Simulation summary

According to r²SCAN, Co$_{3}$FeGe [Cmcm] has an area of the smallest interface cell matching the InP(001) substrate to within 2% of 140 Å² and an ε$_{misfit}$ on InP(001) (best simple lattice match) of 4.1 %.